Calculated properties

Q: What does rev-vdW-DF2 give for C1 Cl1 N1 Pb1 S1 (space group P2$_{1}$/m)?
A: The mean distance from Pb to its 11 nearest neighbours is 3.138 Å.